VMnO₄ [No. 74] | r2SCAN+U | √⟨u²⟩ per Cartesian component for Mn at 0 K: 0.039 Å | √⟨u²⟩ per Cartesian component for V at 0 K: 0.037 Å | √⟨u²⟩ per Cartesian component for O at 0 K: 0.055 Å
ScPSe₂S₂ [No. 2] | r2SCAN+rVV10 | √⟨u²⟩ per Cartesian component for Sc at 0 K: 0.050 Å | √⟨u²⟩ per Cartesian component for P at 0 K: 0.048 Å | √⟨u²⟩ per Cartesian component for Se at 0 K: 0.048 Å | √⟨u²⟩ per Cartesian component for S at 0 K: 0.054 Å
zirconium fluoride (ZrF₄) [No. 14] | r2SCAN | √⟨u²⟩ per Cartesian component for Zr at 0 K: 0.032 Å | √⟨u²⟩ per Cartesian component for F at 0 K: 0.060 Å
CdHg₂MgS₄ [No. 121] | r2SCAN+rVV10 | √⟨u²⟩ per Cartesian component for Mg at 0 K: 0.061 Å | √⟨u²⟩ per Cartesian component for Hg at 0 K: 0.048 Å | √⟨u²⟩ per Cartesian component for Cd at 0 K: 0.048 Å | √⟨u²⟩ per Cartesian component for S at 0 K: 0.054 Å
monoclinic strontium chromate | r2SCAN | √⟨u²⟩ per Cartesian component for Sr at 0 K: 0.043 Å | √⟨u²⟩ per Cartesian component for Cr at 0 K: 0.041 Å | √⟨u²⟩ per Cartesian component for O at 0 K: 0.067 Å
Cu4HfSe4 [I-42m] | r2SCAN | √⟨u²⟩ per Cartesian component for Cu at 0 K: 0.052 Å | √⟨u²⟩ per Cartesian component for Hf at 0 K: 0.030 Å | √⟨u²⟩ per Cartesian component for Se at 0 K: 0.042 Å
Na6Pb3P4S16 [R3m] | r2SCAN | √⟨u²⟩ per Cartesian component for Na at 0 K: 0.085 Å | √⟨u²⟩ per Cartesian component for Pb at 0 K: 0.043 Å | √⟨u²⟩ per Cartesian component for P at 0 K: 0.050 Å | √⟨u²⟩ per Cartesian component for S at 0 K: 0.060 Å
CaFe₂P₄O₁₄ [No. 2] | r2SCAN+U | √⟨u²⟩ per Cartesian component for Ca at 0 K: 0.058 Å | √⟨u²⟩ per Cartesian component for Fe at 0 K: 0.040 Å | √⟨u²⟩ per Cartesian component for P at 0 K: 0.040 Å | √⟨u²⟩ per Cartesian component for O at 0 K: 0.059 Å
Zn₂Ba₂P₂O [No. 12] | r2SCAN | √⟨u²⟩ per Cartesian component for Ba at 0 K: 0.040 Å | √⟨u²⟩ per Cartesian component for Zn at 0 K: 0.046 Å | √⟨u²⟩ per Cartesian component for P at 0 K: 0.052 Å | √⟨u²⟩ per Cartesian component for O at 0 K: 0.065 Å
AlSiSe₃ [No. 162] | r2SCAN+rVV10 | √⟨u²⟩ per Cartesian component for Al at 0 K: 0.056 Å | √⟨u²⟩ per Cartesian component for Si at 0 K: 0.048 Å | √⟨u²⟩ per Cartesian component for Se at 0 K: 0.042 Å
Sr₆YGaB₆O₁₈ [No. 148] | r2SCAN | √⟨u²⟩ per Cartesian component for Sr at 0 K: 0.040 Å | √⟨u²⟩ per Cartesian component for Y at 0 K: 0.036 Å | √⟨u²⟩ per Cartesian component for Ga at 0 K: 0.037 Å | √⟨u²⟩ per Cartesian component for B at 0 K: 0.052 Å | √⟨u²⟩ per Cartesian component for O at 0 K: 0.059 Å
ZnMgTeSe [No. 160] | r2SCAN+rVV10 | √⟨u²⟩ per Cartesian component for Mg at 0 K: 0.061 Å | √⟨u²⟩ per Cartesian component for Zn at 0 K: 0.050 Å | √⟨u²⟩ per Cartesian component for Te at 0 K: 0.040 Å | √⟨u²⟩ per Cartesian component for Se at 0 K: 0.046 Å